Calculated properties

- aqueous cleavage of the Si-O bond of Si(OSiH3)F2-OSiH3 (a cluster model of SiO2) by water (helped by NH4⁺), 3 further explicit waters, etchant at 1 mol/L, associative path: ωB97M-V/SMD//B3LYP-D4 (remark: this method missed its lab check) ΔG_RC relative to isolated reactants (T = 25 °C) 35.4 kJ mol⁻¹, activation free energy from the separated reactants to the first transition state (Si–O bond formation) at 25 °C 45.4 kJ mol⁻¹, relative Gibbs energy of intermediate 1 (adduct, 25 °C, separated reactants = 0) 41.5 kJ mol⁻¹, Gibbs free energy of the second transition state (H transfer) relative to the separated reactants at 25 °C 45.1 kJ mol⁻¹, free energy of intermediate 2 (an adduct) with respect to the isolated reactants at 25 °C 39.9 kJ mol⁻¹, Gibbs energy of the third reaction intermediate (adduct) minus the summed Gibbs energies of the individual reactants at 25 °C 50.4 kJ mol⁻¹
- reaction of Si(CH3)(OH)2–NHSiH3 (model compound for SiCN) with HF and the H3O⁺ ion that cleaves the Si–N linkage in water, 3 further explicit waters, etchant at 1 mol/L, its parts already together, associative path: LC-ωPBE-D3(BJ)/SMD//B3LYP-D4 (remark: this method missed its lab check) ΔG_RC relative to isolated reactants (T = 25 °C) 7.4 kJ mol⁻¹, ΔG_TS1 vs. isolated reactants (Si–F bond making plus 2 H transfers, T = 25 °C) 23.8 kJ mol⁻¹, relative Gibbs energy of intermediate 1 (adduct, 25 °C, separated reactants = 0) -7.1 kJ mol⁻¹, free energy of intermediate 2 (an adduct) with respect to the isolated reactants at 25 °C -2.4 kJ mol⁻¹, Gibbs free energy of the product complex relative to the separated reactants at 25 °C -63.6 kJ mol⁻¹